Simulation summary

Formula	Case	Functional	Remark	Initial-state Zn 1s binding-energy shift (relative to its element's mean in the defect-free film) [eV]	Initial-state Zn 1s binding-energy shift (relative to the same atom without the defect) [eV]
Ga-Zn-O in the amorphous phase (Ga:Zn at. ratio 2:1)	Zn atom (neighbours O at 1.91, 1.93, 2.06 and 2.11 Å; nearest metal Zn at 2.74 Å; 3.86 Å from the defect) at an O vacancy (charge +2; the missing O was bonded to 1 Ga and 2 Zn; nearest metals Ga at 1.9 Å, Zn at 2.9 Å, Ga at 2.9 Å, Zn at 3.0 Å and Zn at 3.1 Å)	r²SCAN	not checked against measurements; a learned potential made the glass; without the cell's charged background, about 0.2 eV higher per unit of positive charge; with the core hole its sign may differ	0.29	0.54
amorphous In-Ga-Zn-O (In:Ga:Zn = 5:1:6)	Zn atom (bonded to 4 O; 3.82 Å from the defect) at an O vacancy (charge 0; the missing O was bonded to 2 In and 2 Zn; nearest metals Zn at 2.1 Å, In at 2.3 Å, Zn at 2.3 Å, In at 2.5 Å and Zn at 2.9 Å)	r²SCAN	not checked against measurements; a learned potential made the glass; it may ionize in a larger cell; with the core hole its sign may differ	0.24	0.20
amorphous InGaZnO4 (cooled at 270 K/ps)	Zn atom (neighbours O at 1.95, 2.01, 2.04 and 2.47 Å; H at 1.70 Å; nearest metal Zn at 3.01 Å; 1.7 Å from the defect) at an O vacancy holding one H (charge +1; as H on metal; the missing O was bonded to 2 In and 2 Zn; nearest metals Zn at 1.7 Å, Zn at 2.0 Å, In at 2.1 Å, In at 3.0 Å and In at 3.5 Å)	r²SCAN	not checked against measurements; a learned potential made the glass; without the cell's charged background, about 0.2 eV higher per unit of positive charge; with the core hole its sign may differ	0.81	0.80
Ga-Zn-O in the amorphous phase (Ga:Zn at. ratio 1:5)	Zn atom (bonded to 3 O; 1.90 Å from the defect) at an O vacancy (charge 0; the missing O was bonded to 4 Zn; nearest metals Zn at 1.4 Å, Zn at 1.9 Å, Zn at 1.9 Å, Ga at 3.3 Å and Zn at 3.5 Å)	r²SCAN	not checked against measurements; a learned potential made the glass; with the core hole its sign may differ	0.56	0.01
amorphous In-Ga-Zn-O (In:Ga:Zn = 1:3:6)	Zn atom (bonded to 4 O; 3.44 Å from the defect) at an O vacancy (charge +2; the missing O was bonded to 1 Ga and 3 Zn; nearest metals Zn at 1.9 Å, Zn at 2.4 Å, Ga at 2.8 Å, Zn at 3.0 Å and Zn at 3.1 Å)	r²SCAN	not checked against measurements; a learned potential made the glass; without the cell's charged background, about 0.2 eV higher per unit of positive charge; with the core hole its sign may differ	-0.11	0.13
In-Zn-O in the amorphous phase (In:Zn at. ratio 1:5)	Zn atom (neighbours O at 1.98, 1.99, 1.99 and 2.04 Å; nearest metal Zn at 2.71 Å; 2.05 Å from the defect) at an O vacancy (charge +2; the missing O was bonded to 4 Zn; nearest metals Zn at 1.7 Å, Zn at 2.1 Å, Zn at 2.9 Å, Zn at 2.9 Å and Zn at 3.0 Å)	r²SCAN	not checked against measurements; a learned potential made the glass; without the cell's charged background, about 0.2 eV higher per unit of positive charge; with the core hole its sign may differ	0.08	0.29
amorphous In-Ga-Zn-O (In:Ga:Zn = 1:2:1)	Zn atom (with a share of the trapped electrons; neighbours O at 1.94, 1.96 and 2.12 Å; nearest metal In at 2.57 Å; 2.65 Å from the defect) at interstitial H (charge -1; as a hydroxyl; nearest metals Ga at 2.5 Å, Ga at 2.6 Å, Zn at 2.6 Å, In at 2.8 Å and Ga at 2.8 Å)	r²SCAN	not checked against measurements; a learned potential made the glass; it may ionize in a larger cell; metals trap two of the electrons, and in HSE06 such forms are almost never as stable as charge +1; without the cell's charged background, about 0.2 eV higher per unit of positive charge; with the core hole its sign may differ	0.16	0.58
amorphous In-Ga-Zn-O (In:Ga:Zn = 1:1:4)	Zn atom (bonded to 4 O; 3.37 Å from the defect) at interstitial H (charge +1; as a hydroxyl; nearest metals Zn at 2.3 Å, Zn at 2.4 Å, Zn at 2.4 Å, Zn at 2.6 Å and Zn at 2.7 Å)	r²SCAN	not checked against measurements; a learned potential made the glass; includes a lasting rearrangement of the glass; without the cell's charged background, about 0.2 eV higher per unit of positive charge; with the core hole its sign may differ	-0.18	-0.06
amorphous In-Zn oxide (In:Zn = 1:3)	Zn atom (bonded to 4 O; 3.55 Å from the defect) at an O vacancy holding one H (charge +1; as H on metal; the missing O was bonded to 1 In and 3 Zn; nearest metals Zn at 1.9 Å, Zn at 2.0 Å, In at 2.3 Å, Zn at 2.4 Å and Zn at 3.1 Å)	r²SCAN	not checked against measurements; a learned potential made the glass; without the cell's charged background, about 0.2 eV higher per unit of positive charge; with the core hole its sign may differ	-0.13	0.10
amorphous In-Ga-Zn-O (In:Ga:Zn = 2:2:1)	Zn atom (bonded to 5 O; to 4 O without the defect; 3.27 Å from the defect) at interstitial H (charge -1; as H on metal; nearest metals Zn at 1.6 Å, In at 1.9 Å, In at 3.0 Å, Zn at 3.3 Å and Zn at 3.3 Å)	r²SCAN	not checked against measurements; a learned potential made the glass; usually not the lowest form at this charge; includes a lasting rearrangement of the glass; without the cell's charged background, about 0.2 eV higher per unit of positive charge; with the core hole its sign may differ	-0.49	-0.49
amorphous In-Ga-Zn-O (In:Ga:Zn = 3:1:1)	Zn atom (with a share of the trapped electrons; neighbours O at 1.89, 1.98 and 2.27 Å; nearest metal Ga at 2.33 Å; 1.76 Å from the defect) at an O vacancy holding one H (charge -1; as H on metal; the missing O was bonded to 2 In and 1 Zn; nearest metals Ga at 1.1 Å, Zn at 1.8 Å, Zn at 2.0 Å, In at 3.3 Å and Zn at 3.4 Å)	r²SCAN	not checked against measurements; a learned potential made the glass; it may ionize in a larger cell; metals trap two of the electrons, and in HSE06 such forms are almost never as stable as charge +1; without the cell's charged background, about 0.2 eV higher per unit of positive charge; with the core hole its sign may differ	0.74	0.70
In-Zn-O in the amorphous phase (In:Zn at. ratio 1:1)	Zn atom (bonded to 4 O and 1 H; to 4 O without the defect; 1.74 Å from the defect) at an O vacancy holding one H (charge -1; as H on metal; the missing O was bonded to 1 In and 3 Zn; nearest metals Zn at 1.8 Å, Zn at 2.1 Å, In at 2.2 Å, Zn at 2.4 Å and Zn at 3.3 Å)	r²SCAN	not checked against measurements; a learned potential made the glass; it may ionize in a larger cell; metals trap two of the electrons, and in HSE06 such forms are almost never as stable as charge +1; without the cell's charged background, about 0.2 eV higher per unit of positive charge; with the core hole its sign may differ	0.48	0.59
amorphous In-Ga-Zn-O (In:Ga:Zn = 5:1:3)	Zn atom (bonded to 4 O; to 5 O without the defect; 2.74 Å from the defect) at an O vacancy holding one H (charge -1; as H on metal; the missing O was bonded to 2 In, 1 Ga and 1 Zn; nearest metals In at 1.8 Å, In at 1.9 Å, In at 2.7 Å, In at 3.3 Å and Ga at 3.6 Å)	r²SCAN	not checked against measurements; a learned potential made the glass; it may ionize in a larger cell; metals trap two of the electrons, and in HSE06 such forms are almost never as stable as charge +1; without the cell's charged background, about 0.2 eV higher per unit of positive charge; with the core hole its sign may differ	-0.01	0.26
amorphous In-Ga-Zn oxide (In:Ga:Zn = 1:3:2)	Zn atom (bonded to 4 O; 3.11 Å from the defect) at an O vacancy holding one H (charge -1; as H on metal; the missing O was bonded to 2 Ga and 1 Zn; nearest metals Zn at 1.2 Å, Ga at 1.8 Å, Ga at 2.2 Å, Zn at 3.1 Å and Zn at 3.6 Å)	r²SCAN	not checked against measurements; a learned potential made the glass; metals trap two of the electrons, and in HSE06 such forms are almost never as stable as charge +1; includes a lasting rearrangement of the glass; without the cell's charged background, about 0.2 eV higher per unit of positive charge; with the core hole its sign may differ	-0.10	-0.18
amorphous In-Ga-Zn-O (In:Ga:Zn = 3:1:2)	Zn atom (bonded to 4 O; 3.46 Å from the defect) at an O vacancy holding one H (charge +1; as H on metal; the missing O was bonded to 2 In and 2 Zn; nearest metals Zn at 1.9 Å, In at 2.1 Å, In at 2.9 Å, Zn at 3.1 Å and Ga at 3.1 Å)	r²SCAN	not checked against measurements; a learned potential made the glass; without the cell's charged background, about 0.2 eV higher per unit of positive charge; with the core hole its sign may differ	-0.66	-0.03
amorphous In-Ga-Zn-O (In:Ga:Zn = 4:2:3)	Zn atom (bonded to 4 O; to 5 O without the defect; 3.87 Å from the defect) at interstitial H (charge -1; as a hydroxyl; nearest metals Zn at 2.7 Å, Ga at 2.7 Å, Zn at 2.7 Å, In at 2.8 Å and In at 3.0 Å)	r²SCAN	not checked against measurements; a learned potential made the glass; metals trap two of the electrons, and in HSE06 such forms are almost never as stable as charge +1; includes a lasting rearrangement of the glass; without the cell's charged background, about 0.2 eV higher per unit of positive charge; with the core hole its sign may differ	-0.36	0.37
amorphous In-Ga-Zn-O (In:Ga:Zn = 1:1:2)	Zn atom (bonded to 3 O; to 4 O without the defect; 2.57 Å from the defect) at an O vacancy holding two H (charge 0; as two H on metals; the missing O was bonded to 1 In and 3 Zn; nearest metals Zn at 1.8 Å, In at 2.1 Å, Zn at 2.1 Å, Zn at 2.6 Å and Zn at 3.5 Å)	r²SCAN	not checked against measurements; a learned potential made the glass; with the core hole its sign may differ	0.80	0.70
amorphous In-Ga-Zn-O (In:Ga:Zn = 2:1:1)	Zn atom (bonded to 4 O; 2.37 Å from the defect) at an O vacancy holding two H (charge +2; as one H on metal and a hydroxyl; the missing O was bonded to 3 In and 1 Zn; nearest metals Zn at 1.8 Å, In at 2.1 Å, In at 2.4 Å, In at 2.4 Å and Ga at 3.8 Å)	r²SCAN	not checked against measurements; a learned potential made the glass; without the cell's charged background, about 0.2 eV higher per unit of positive charge; with the core hole its sign may differ	0.14	0.38